{"compound": "amorphous SiO2 with 4.1 OH/nm²", "system": "reaction [C5H13O2Si]* + Ru(dmbd)(CO)3 → [C5H13O2Si]Ru(dmbd)(CO)2* + CO (Ru(dmbd)(CO)3 = tricarbonyl(2,3-dimethylbutadiene)ruthenium) at a full inhibitor layer of trimethoxy(propyl)silane (bound by Si(nPr)(OMe)3 + H* → SiC5H13O2* + CH4O; 2.8 per nm²), 1.45 nm² slab cell, gas phase at 10 Pa", "method": "transition-state theory on ωB97M-V//r²SCAN+rVV10", "remark": "not checked against measurements; one patch of a glass that a learned potential made; the slab has a lower form; with estimated vibrations", "log10 of the net rate per site in s⁻¹, ignoring competing reactions (150 °C)": -18.7, "log10 of the net rate per site in s⁻¹, ignoring competing reactions (250 °C)": -15.8, "log10 of the net rate per site in s⁻¹, ignoring competing reactions (350 °C)": -13.8}
{"compound": "NiSi2", "space_group": "Fm-3m", "system": "random distribution of nickel vacancies, 12.1 defects per 100 lattice sites, i.e. 36% of the Ni sublattice", "method": "r²SCAN on PBEsol geometries", "density of states at the Fermi level [states/(eV atom)]": 0.29}
{"compound": "reduction [Au(OH)4]⁻ + 2 H⁺ + 2 e⁻ → [Au(OH)2]⁻ + 2 H2O in aqueous solution", "method": "DLPNO-CCSD(T)/CBS//B3LYP-D4 plus ωB97M-V/SMD solvation with no outer waters", "remark": "the same calculation in ωB97M-V/SMD missed its lab check; the method's mean absolute error on like measurements is 0.29 V", "standard reduction potential vs SHE [V]": 1.22}
{"compound": "monoclinic ZrO2", "system": "potassium substitutional on zirconium (K_Zr)", "method": "DD-RSH-CAM", "distance from the K atom to its nearest neighbour, O (charge +1) [Å]": 2.34, "displacement of the K atom from the lattice site (charge +1) [Å]": 0.89, "distance from the K atom to its nearest neighbour, O (charge 0) [Å]": 2.31, "displacement of the K atom from the lattice site (charge 0) [Å]": 0.24, "distance from the K atom to its nearest neighbour, O (charge -1) [Å]": 2.33, "displacement of the K atom from the lattice site (charge -1) [Å]": 0.20}
{"compound": "conversion of adsorbed Ti(N(CH3)2)2Cl2 and AlI2 species into adsorbed Ti(N(CH3)2)2Cl and AlClI2 species on Al3Ti(110) with Al termination", "method": "r²SCAN+rVV10//rev-vdW-DF2", "remark": "this method puts whole depositions too far uphill", "reaction energy (each species adsorbed separately) [eV]": 0.04}
{"compound": "zincblende SiC", "system": "antisite carbon on the silicon sublattice paired with an interstitial hydrogen atom (C_Si–H_i), ground-state configuration in each charge state", "method": "HSE06 hybrid DFT", "remark": "not checked against measurements", "lowest principal value of the elastic dipole (positive if it expands the crystal) (charge 0) [eV]": -13.6, "middle principal value of the elastic dipole (positive if it expands the crystal) (charge 0) [eV]": -13.6, "highest principal value of the elastic dipole (positive if it expands the crystal) (charge 0) [eV]": 13.4}
{"compound": "neutral He atom interacting with a neutral Xe atom in vacuum", "system": "lowest electronic state obtained, classical binary collision, repulsive part of the potential only, energy in the centre-of-mass frame", "method": "scalar-relativistic ωB97M-V", "remark": "the same calculation in r2SCAN missed its lab check on noble gases' repulsion below 80 eV", "momentum-transfer cross section (at 100 eV) [Å²]": 2.05, "momentum-transfer cross section (at 300 eV) [Å²]": 1.00, "momentum-transfer cross section (at 1000 eV) [Å²]": 0.388, "momentum-transfer cross section (at 3000 eV) [Å²]": 0.144}
{"compound": "Cu2O(100) with 5.6 bridging OH per nm² (a model of copper's native oxide), carrying the product of RuCp2 → C10H9Ru* + H* (by C-H scission, and then H2O leaves to the gas, taking the surface's OH with it)", "system": "H2 adsorbed, simulation cell cross-section 1.43 nm²", "method": "rev-vdW-DF2//r²SCAN+rVV10", "remark": "not checked against measurements; the precursor's own reaction is doubtful", "molecular adsorption energy (negative if bound) [eV]": -0.08}
{"compound": "Cu3Al", "space_group": "Pmmn", "system": "anti-site disordering, LRO parameter 0.75, ordered = 1, random = 0", "method": "r²SCAN on PBEsol geometries", "density of states at the Fermi level [states/(eV atom)]": 0.31, "energy above the perfect crystal [eV/atom]": 0.031}
{"compound": "wurtzite GaN", "space_group": "P63mc", "system": "O on N's site next to a vacancy of Ga, charge +1, spin 3/2, about Cs symmetry, nucleus: Ga with 4 N at 1.93 to 1.95 Å, 1.94 Å from the atom with the most spin, mean of 2 alike", "method": "HSE06 hybrid DFT", "remark": "a state with opposed spins is lower; the ground state is unsure; the isotropic part lacks core polarization", "isotropic ⁶⁹Ga hyperfine coupling a [MHz]": -33.9, "axial ⁶⁹Ga hyperfine coupling b (A∥ = a + 2b) [MHz]": 0.33}
{"compound": "rutile modification of TiO2", "system": "(110) film strained 25% of the way to the lattice of RuO2, space group Cmmm, the ideal rutile cell's axes a ≤ b, single domain at 0 K and fixed strain", "method": "DFT-LDA", "remark": "the same calculation in r2SCAN+rVV10 missed its lab check; functionals disagree on whether it's polar; undoped rutile TiO2 comes out much too soft", "lowest principal static permittivity": 211, "middle principal static permittivity": 275, "highest principal static permittivity": 630}
{"compound": "CCHCHCHO* → CCHCHCO* + H* on W(110)", "method": "r²SCAN+rVV10//rev-vdW-DF2", "remark": "not checked against measurements", "reaction energy (each species adsorbed separately) [eV]": -0.83}
{"compound": "gas-phase dissociation GaMe2(CH2tBu) → GaMe(CH2tBu) + CH3", "method": "r²SCAN-D4//ωB97X-D3(BJ)", "remark": "not checked against measurements", "bond dissociation energy at 0 K [eV]": 2.95}
{"compound": "Mo/a-Al2O3/Mo junction with (110)-oriented electrodes", "system": "model's only Mo atom bonded to ten Mo and three Al in the electrode in a stack", "method": "PBEsol on r²SCAN geometries", "remark": "atoms' shifts narrowly missed their lab check; one small model of the interface; the stack has a lower, rebuilt form", "initial-state Mo 3d binding-energy shift (relative to the mean line inside the electrode) [eV]": -0.16}
{"compound": "adlayer of Me-amd on Al-terminated RuAl(100)", "system": "1.61 nm² cell, Me-amd: N,N'-dimethylacetamidinate", "method": "RPBE//rev-vdW-DF2", "remark": "not checked against measurements; a forced packing, past saturation", "mean formation energy per adsorbate (4.3 per nm², against CH4(g), NH3(g) and H2(g)) [eV]": 5.68}
{"compound": "c-In2O3", "system": "zinc substitutional on indium (Zn_In), 24d site, 6-fold O coordination, mean distance 2.19 Å", "method": "r2SCAN meta-GGA", "remark": "this charge state isn't settled", "distance from the Zn atom to its nearest neighbour, O (charge +3) [Å]": 1.95, "displacement of the Zn atom from the lattice site (charge +3) [Å]": 0.44}